Calculated properties

When LuPb2(101) surface (space group I4/mmm) (3.6 Å thick film) is calculated with HSE (remark: doubtful: it includes the strain energy of another functional's geometry), the γ_surf is 0.58 J/m².

When MgAgCl3 (space group P2_1/m) is calculated with DFT-LDA (remark: doubtful: it includes the strain energy of another functional's geometry), the ΔHf is -1.42 eV/atom.

We ran vdW-DF2 on La3Rh2PtSn3(10-10) surface (space group P-62m) (6.5 Å thick film) and found that its electron work function is 3.07 eV.

When Ga5Al3P5As3 (space group Pm) is calculated with DFT-LDA, the calculated maximum gap around the Fermi energy is 0.450 eV and the calculated E_gap (HOMO-LUMO) is 0.450 eV.

When Zr2NiGe2(001) surface (space group C2/m) (8.5 Å thick film) is calculated with GGA-PBEsol, the γ_surf is 1.94 J/m².

We ran DFT-LDA on Zr4SnC2Sb (space group P-6m2) (remark: doubtful: it includes the strain energy of another functional's geometry) and found that its ΔHf is -0.88 eV/atom.

We ran PET-OMat-S+D3(BJ) (machine-learned potential) on In_Sn (site 2 of 2) in AgSn2As3 (space group Cc) (substituted fraction x = 1/12) and found that its substitution energy E_sub is -0.06 eV.

We ran DFT-LDA on SrMg2Rh(001) surface (space group Cmcm) (12.0 Å thick film) (remark: doubtful: it includes the strain energy of another functional's geometry) and found that its γ_surf is 0.83 J/m².

We ran HSE12s on a neutral Cu-on-As antisite in CsCuAs (space group C2/m) (36-atom cell) and found that its near-Fermi-level density of states (DOS, window half-width ≈ 0.4 eV) is 0.361 states/eV per atom.

We ran HSE on ScHfRhZn (space group P4mm) and found that its near-Fermi-level density of states (DOS, window half-width ≈ 0.2 eV) is 0.528 states/eV per atom and its Fermi velocity averaged over the Fermi surface is 4.575 10⁵ m/s.

We ran r²SCAN+rVV10 on Ti6CoCu (space group I4/mmm) and found that its ΔHf is -0.09 eV/atom.

We ran HSE on neutral Vac_Mg in MgAuSb (space group I-4m2) (referenced to the elemental phases, 24 atoms per supercell, biaxial ε∥ = -2% in (001)) (remark: doubtful: it includes the strain energy of another functional's geometry) and found that its energy of formation is 0.80 eV.